DFT results

Calculations on Mn2GaN (P63/mmc) with r2SCAN meta-GGA yield a C_abs/V of a small sphere in water (400–700 nm) of 15 μm²/μm³ and a C_abs/V of a small sphere in water (700–1350 nm) of 5.3 μm²/μm³.
Calculations on Pd5Sb2Te2 (C2/m) with r2SCAN meta-GGA yield a C_abs/V of a small sphere in water (400–700 nm) of 22 μm²/μm³ and a C_abs/V of a small sphere in water (700–1350 nm) of 4.3 μm²/μm³.
With r2SCAN meta-GGA, we obtain for FeMn3 (Immm) a C_abs/V of a small sphere in water (400–700 nm) of 12 μm²/μm³ and a C_abs/V of a small sphere in water (700–1350 nm) of 3.3 μm²/μm³.
Calculations on AsGeNi3 (Pmmn) with r2SCAN meta-GGA yield a C_abs/V of a small sphere in water (400–700 nm) of 20 μm²/μm³ and a C_abs/V of a small sphere in water (700–1350 nm) of 6.0 μm²/μm³.